DFT results

intermetallic TaIrCo4 (F-43m, cubic), neutral V_Co center, calculated in a cell of 24 atoms / HISS / maximum atom-resolved spin moment: 2.239 μ_B